crystal	case	theory	remark	result
amorphous In-Ga-Zn oxide (In:Ga:Zn = 2:1:2)	O atom (bonded to 1 Ga and 3 Zn; 3.54 Å from the defect) at interstitial H (charge -1; as a hydroxyl; nearest metals Zn at 2.4 Å, In at 2.5 Å, Zn at 2.6 Å, Zn at 3.0 Å and In at 3.0 Å)	r2SCAN	such values missed their lab check; a learned potential made the glass; it may ionize in a larger cell; metals trap two of the electrons, and in HSE06 such forms are almost never as stable as charge +1; includes a lasting rearrangement of the glass; the sign means little, as η is near 1	oxygen-17 quadrupolar coupling C_Q 3.17 MHz; electric-field-gradient (EFG) asymmetry η 0.93
amorphous In-Ga-Zn oxide (In:Ga:Zn = 5:1:6)	O atom (bonded to 3 In; 3.16 Å from the defect) at an O vacancy holding one H (charge +1; as H on metal; the missing O was bonded to 2 In and 2 Zn; nearest metals Zn at 2.0 Å, In at 2.1 Å, In at 2.1 Å, Ga at 3.7 Å and Ga at 3.7 Å)	LAK on r2SCAN geometries	such values missed their lab check; a learned potential made the glass; includes a lasting rearrangement of the glass	oxygen-17 quadrupolar coupling C_Q 4.05 MHz
a-InGaO (In:Ga = 3:1)	O atom (bonded to 3 In and 1 Ga; to 2 In and 1 Ga without the defect; 3.54 Å from the defect) at interstitial H (charge +1; as a hydroxyl; nearest metals Ga at 2.5 Å, In at 2.5 Å, Ga at 2.7 Å, In at 2.7 Å and Ga at 3.0 Å)	LAK on r2SCAN geometries	such values missed their lab check; a learned potential made the glass; includes a lasting rearrangement of the glass; the sign means little, as η is near 1	oxygen-17 quadrupolar coupling C_Q -2.76 MHz
amorphous In-Ga-Zn oxide (In:Ga:Zn = 5:1:3)	O atom (of a hydroxyl; neighbours In at 2.10 Å (which has 5 O), In at 2.23 Å (6 O); H at 0.969 Å; 0.97 Å from the defect) at interstitial H (charge -1; as a hydroxyl; nearest metals In at 2.5 Å, In at 2.6 Å, In at 2.6 Å, Ga at 2.7 Å and Zn at 3.0 Å)	LAK on r2SCAN geometries	such values missed their lab check; a learned potential made the glass; it may ionize in a larger cell; metals trap two of the electrons, and in HSE06 such forms are almost never as stable as charge +1	oxygen-17 quadrupolar coupling C_Q -6.61 MHz; electric-field-gradient (EFG) asymmetry η 0.07
amorphous InGaZnO_x (In/Ga/Zn molar ratio 1/3/6)	O atom (bonded to 1 In and 3 Zn at 1.94 to 2.29 Å), defect-free, quenched sample 7	HSE06 on r2SCAN geometries	such values missed their lab check; a learned potential made the glass	oxygen-17 quadrupolar coupling C_Q 2.99 MHz
amorphous InGaZnO_x (In/Ga/Zn molar ratio 3/1/1)	O atom (bonded to 2 In and 1 Zn at 1.89 to 2.09 Å), defect-free, quenched sample 8	r2SCAN	such values missed their lab check; a learned potential made the glass	oxygen-17 quadrupolar coupling C_Q 4.51 MHz; electric-field-gradient (EFG) asymmetry η 0.38
amorphous InGaZnO_x (In/Ga/Zn molar ratio 1/4/1)	O atom (bonded to 2 In and 2 Ga at 1.94 to 2.31 Å), defect-free, quenched sample 7	HSE06 on r2SCAN geometries	such values missed their lab check; a learned potential made the glass	oxygen-17 quadrupolar coupling C_Q 1.44 MHz
amorphous In-Ga-Zn oxide (In:Ga:Zn = 1:3:2)	O atom (of a hydroxyl; neighbours Zn at 2.00 Å (which has 5 O), In at 2.26 Å (4 O); H at 0.965 Å; 0.97 Å from the defect) at interstitial H (charge -1; as a hydroxyl; nearest metals Ga at 2.4 Å, Zn at 2.4 Å, In at 2.7 Å, Ga at 3.0 Å and Ga at 3.0 Å)	LAK on r2SCAN geometries	such values missed their lab check; a learned potential made the glass; metals trap two of the electrons, and in HSE06 such forms are almost never as stable as charge +1	oxygen-17 quadrupolar coupling C_Q -7.36 MHz; electric-field-gradient (EFG) asymmetry η 0.30